Simulation summary

1. RhSn2 (I4/mcm), Re substituting for Sn, 1 in 16: optPBE-vdW density of states N(E) averaged over approximately EF ± 0.4 eV 0.533 states/eV per atom
2. Zn₄Y₃Mg (R3̄m), substitutional In on the Mg site (InMg), sublattice concentration 1/4: DFT-HSE06 (remark: doubtful: it includes the strain energy of another functional's geometry) substitution energy E_sub -0.19 eV